We ran PBEsol ΔSCF on r²SCAN geometries on a pair made of a S dopant on an O site and a Si dopant on a Hf site in monoclinic hafnium oxide (charge 0, on the O site with 4 Hf at 2.14 to 2.25 Å, atom: S with 1 Si at 2.20 Å, 3 Hf at 2.50 to 2.61 Å and 4 O at 2.66 to 2.84 Å, part of the defect) (remark: such values missed their lab check, which had only other elements) and found that its S 2p core-level binding energy shift relative to substitutional S on the O site in charge state 0 is 0.61 eV.
We ran r²SCAN ΔSCF on S on C's site next to interstitial F in 4H-SiC (P63mc) (4H polytype, charge -1, on the C site with 4 Si at 1.88 to 1.90 Å, atom: S with 4 Si at 2.20 to 2.30 Å and 1 F at 2.32 Å, part of the defect) (remark: such values missed their lab check, which had only other elements) and found that its S 2p core-level binding energy shift relative to substitutional S on the C site in charge state +2 is -1.97 eV, its initial-state contribution to the S 2p core-level shift relative to substitutional S on the C site in charge state +2 is -1.84 eV and its core-hole screening contribution to the S 2p binding-energy shift with respect to substitutional S_C with charge +2 is -0.13 eV.